Calculated properties

[PBEsol] substitutional Cl on the Sc site at the Σ5 (310)[001] symmetric tilt grain boundary in L1₂-ordered Al3Sc, one solute atom per 1.06 nm² (remark: not checked against measurements): Rice-Wang change in work of separation per solute atom, solute left in its as-cleaved position (negative if embrittling) = -2.41 eV
[PBEsol] Al on the Ti site at the (131) twin boundary in C54 TiSi2, one solute atom per 0.73 nm², with a the shortest axis and c the longest (remark: not checked against measurements): Rice-Wang change in work of separation per solute atom, solute left in its as-cleaved position (negative if embrittling) = -0.37 eV
[r²SCAN] bcc Mo Σ11 (113)[1-10] symmetric tilt grain boundary containing Re, one solute atom per 0.99 nm² (remark: only its sign was checked against measurements): Rice-Wang change in work of separation per solute atom, solute left in its as-cleaved position (negative if embrittling) = 0.65 eV, areal change in separation energy caused by the solute, with no solute rearrangement to other sites on the fracture surface = 0.11 J m⁻²
[r²SCAN] C at the Σ3 (111)[1-10] symmetric tilt grain boundary in bcc W, one solute atom per 0.70 nm² (remark: only its sign was checked against measurements): ΔW_sep per solute atom (Rice-Wang), solute at the most stable site of either fracture surface, negative for embrittlement = 1.10 eV, Δ(2γ_int), solute at its most stable site on either fracture surface = 0.25 J m⁻²
[r²SCAN] Nb solute at the CSL-matched Mo(110)‖Ru(0001) interface, one solute atom per 1.05 nm², matched at 15:16 surface cells, rotated by 24.7°, Ru strained by 3% and 0.9% (remark: this method missed its lab check; an idealized interface, with no sites tried inside the Ru): Rice-Wang strengthening energy per solute atom (positive = strengthening, negative = embrittling), solute remaining on the Ru surface = 0.54 eV, change in work of separation per unit area (solute on the Ru fracture surface) = 0.08 J m⁻²
[RPBE] hcp Ru (10-12)[1-210] symmetric tilt grain boundary containing Sc, one solute atom per 0.69 nm² (remark: only its sign in r2SCAN was checked against measurements): Rice-Wang change in work of separation per solute atom, solute left in its as-cleaved position (negative if embrittling) = -0.26 eV
[RPBE] interstitial C at the metastable form of the coincidence interface of Al-terminated θ-CuAl2(001) with Ta-terminated WC-type TaN(0001), one solute atom per 1.08 nm², matched at 3:15 surface cells, rotated by 15°, TaN strained by 0.1% and -3.7% (remark: the same calculation in r2SCAN missed its lab check; an idealized interface, with no sites tried inside the TaN; the clean interface may be only metastable; the conductor would break within itself first; the fracture surfaces are metastable): solute-induced change in the work of separation per solute atom in the Rice-Wang model, solute on the CuAl2 side after fracture (negative = embrittling) = -0.25 eV
[r²SCAN] interstitial O at the coincidence interface of B20 CoSi(001) with Ti(0001), one solute atom per 1.15 nm², matched at 6:15 surface cells, rotated by 0°, Ti strained by 3.4% and -0.5% (remark: this method missed its lab check; an idealized interface, with no sites tried inside the Ti; the partner has distorted; may not be fully relaxed; the host has moments that may be an artifact; the interface was relaxed in a higher electronic state; the conductor would break within itself first): Rice-Wang strengthening energy per solute atom (positive = strengthening, negative = embrittling), solute remaining on the Ti surface = -1.16 eV, change in work of separation per unit area (solute on the Ti fracture surface) = -0.16 J m⁻²
[r²SCAN] interfacial Al in the Ru(0001)/β-Si3N4(0001) coincidence-lattice supercell, one solute atom per 1.58 nm², matched at 25:3 surface cells, rotated by 30°, Si3N4 strained by 2.6% and 2.6% (remark: this method missed its lab check; an idealized interface, with no sites tried inside the Si3N4; may not be fully relaxed; includes a transfer of charge that parted faces wouldn't have): solute-induced change in the work of separation per solute atom in the Rice-Wang model, solute on the Si3N4 side after fracture (negative = embrittling) = 1.78 eV, segregation-induced change in W_sep per unit area (solute staying on the Si3N4 fracture surface) = 0.18 J m⁻²
[RPBE] Mn segregated at the Σ3 (112)[1-10] symmetric tilt grain boundary in fcc Cu, one solute atom per 0.63 nm² (remark: only its sign in r2SCAN was checked against measurements): ΔW_sep per solute atom (Rice-Wang), solute at the most stable site of either fracture surface, negative for embrittlement = 0.15 eV
[r²SCAN] W at the Σ11 (113)[1-10] symmetric tilt grain boundary in fcc Ir, one solute atom per 0.86 nm² (remark: only its sign was checked against measurements): ΔW_sep per solute atom (Rice-Wang), solute at the most stable site of either fracture surface, negative for embrittlement = 0.04 eV, Δ(2γ_int), solute at its most stable site on either fracture surface = 0.01 J m⁻²
[PBEsol] Co segregated at the Σ3 (111)[1-10] symmetric tilt grain boundary in fcc Rh, one solute atom per 0.75 nm² (remark: only its sign in r2SCAN was checked against measurements): ΔW_sep per solute atom (Rice-Wang), solute at the most stable site of either fracture surface, negative for embrittlement = -0.08 eV
[r²SCAN] Zn substituting for Al at the Σ3 (112)[1-10] symmetric tilt grain boundary in CsCl-type RuAl, one solute atom per 0.87 nm² (remark: not checked against measurements; the host has moments that may be an artifact): ΔW_sep per solute atom (Rice-Wang), solute at the most stable site of either fracture surface, negative for embrittlement = -0.48 eV, Δ(2γ_int), solute at its most stable site on either fracture surface = -0.09 J m⁻², surface segregation energy from a substitutional site in bulk RuAl, solute at its most stable site on either fracture surface (negative if bound) = -0.76 eV
[r²SCAN] H at the coincidence-site interface formed by Mo(110) and 3C-SiC(111) with Si termination, one solute atom per 0.84 nm², matched at 6:5 surface cells, rotated by 19.5°, SiC strained by 2.3% and 0.2% (remark: this method missed its lab check; an idealized interface, with no sites tried inside the SiC; includes a transfer of charge that parted faces wouldn't have): solute-induced change in the work of separation per solute atom in the Rice-Wang model, solute on the SiC side after fracture (negative = embrittling) = -1.39 eV, segregation-induced change in W_sep per unit area (solute staying on the SiC fracture surface) = -0.26 J m⁻²
[RPBE] S on the Si site at the (103)[010] symmetric tilt grain boundary in C11b MoSi2, one solute atom per 0.99 nm² (remark: not checked against measurements): ΔW_sep per solute atom (Rice-Wang), solute at the most stable site of either fracture surface, negative for embrittlement = -2.43 eV
[PBEsol] Zn solute at the CSL-matched Cu(111)‖Ru(0001) interface, one solute atom per 0.72 nm², matched at 13:12 surface cells, rotated by 16.1°, Ru strained by -2.7% and -2.7% (remark: the same calculation in r2SCAN missed its lab check; an idealized interface, with no sites tried inside the Ru; the conductor would break within itself first): Rice-Wang strengthening energy per solute atom (positive = strengthening, negative = embrittling), solute remaining on the Cu surface = -0.12 eV
[PBEsol] Mn at the coincidence-site interface formed by Cu(111) and 3C-SiC(-1-1-1) with C termination, one solute atom per 0.72 nm², matched at 13:9 surface cells, rotated by 13.9°, SiC strained by -1.4% and -1.4% (remark: the same calculation in r2SCAN missed its lab check; an idealized interface, with no sites tried inside the SiC; includes a transfer of charge that parted faces wouldn't have): solute-induced change in the work of separation per solute atom in the Rice-Wang model, solute on the SiC side after fracture (negative = embrittling) = -1.04 eV
[r²SCAN+rVV10] Cu(111)/double-layer graphene coincidence interface containing Ag, one solute atom per 0.66 nm², matched at 12:13 surface cells, rotated by 16.1°, graphene strained by -1.5% and -1.5% (remark: the same calculation in r2SCAN missed its lab check; an idealized interface, with no sites tried inside the graphene): Rice-Wang strengthening energy per solute atom (positive = strengthening, negative = embrittling), solute remaining on the Cu surface = -0.02 eV, change in work of separation per unit area (solute on the Cu fracture surface) = 0.00 J m⁻²
[r²SCAN] F solute at the CSL-matched Ir(111)‖Ti(0001) interface, one solute atom per 1.02 nm², matched at 16:13 surface cells, rotated by 13.9°, Ti strained by 2.7% and 2.7% (remark: this method missed its lab check; an idealized interface, with no sites tried inside the Ti; the interface's composition is only metastable; a lower structure may exist; a lower, rearranged form isn't counted; the conductor would break within itself first): Rice-Wang strengthening energy per solute atom (positive = strengthening, negative = embrittling), solute remaining on the Ti surface = -1.94 eV, change in work of separation per unit area (solute on the Ti fracture surface) = -0.30 J m⁻²
[r²SCAN] Ti replacing Si at the coincidence-lattice interface between Si-terminated CoSi2(111) and Ta-terminated TaN(0001) in the WC structure, one solute atom per 0.86 nm², matched at 7:12 surface cells, rotated by 10.9°, TaN strained by -2.2% and -2.2% (remark: this method missed its lab check; an idealized interface, with no sites tried inside the TaN; the conductor would break within itself first): solute-induced change in the work of separation per solute atom in the Rice-Wang model, solute on the CoSi2 side after fracture (negative = embrittling) = 0.29 eV, segregation-induced change in W_sep per unit area (solute staying on the CoSi2 fracture surface) = 0.05 J m⁻²
[RPBE] Cl at the coincidence-site interface joining Mo(110) to TiN(001), one solute atom per 0.84 nm², matched at 12:10 surface cells, rotated by 26.2°, TiN strained by -1.9% and -4.1% (remark: the same calculation in r2SCAN missed its lab check; an idealized interface, with no sites tried inside the TiN; the fracture surfaces are metastable): solute-induced change in the work of separation per solute atom in the Rice-Wang model, solute on the TiN side after fracture (negative = embrittling) = -2.93 eV
[PBEsol] Ru at the coincidence interface of Mo(110) with β-Si3N4(0001), one solute atom per 1.05 nm², matched at 15:2 surface cells, rotated by 19.5°, Si3N4 strained by 3.6% and 1.5% (remark: the same calculation in r2SCAN missed its lab check; an idealized interface, with no sites tried inside the Si3N4; the fracture surfaces are metastable; includes a transfer of charge that parted faces wouldn't have): solute-induced change in the work of separation per solute atom in the Rice-Wang model, solute on the Si3N4 side after fracture (negative = embrittling) = 1.21 eV
[PBEsol] Cl substituting for Al at the metastable form of the Σ5 (310)[001] symmetric tilt grain boundary in θ-CuAl2, one solute atom per 0.91 nm² (remark: not checked against measurements; a lower structure may exist): ΔW_sep per solute atom (Rice-Wang), solute at the most stable site of either fracture surface, negative for embrittlement = -1.59 eV
[RPBE] hydrogen at the coherent Rh(111)//Ru(0001) interphase boundary, one solute atom per 0.75 nm², matched at 1:1 surface cells, rotated by 0°, Ru strained by -0.6% and -0.6% (remark: the same calculation in r2SCAN missed its lab check; an idealized interface, with no sites tried inside the Ru; the conductor would break within itself first): Rice-Wang strengthening energy per solute atom (positive = strengthening, negative = embrittling), solute remaining on the Ru surface = -0.79 eV